DFT results

r2SCAN meta-GGA run on molybdenum (Mo) (Im-3m), in biaxial tension in (100), equal strains in the plane, free along its normal finished: length of the most stretched Mo–Mo bond at 0% biaxial strain = 3.151 angstrom, length of the most stretched Mo–Mo bond at 0.8% biaxial strain = 3.177 angstrom, length of the most stretched Mo–Mo bond at 2% biaxial strain = 3.214 angstrom, length of the most stretched Mo–Mo bond at 4% biaxial strain = 3.277 angstrom, length of the most stretched Mo–Mo bond at 6% biaxial strain = 3.340 angstrom, length of the most stretched Mo–Mo bond at 8% biaxial strain = 3.404 angstrom